{"formula": "C4H8N12S6", "sg": "P21/c", "xc": "PBEsol+D3(BJ)", "remark": "doubtful", "harmonic average of the effective mass of holes over crystal directions [m₀]": 1.705}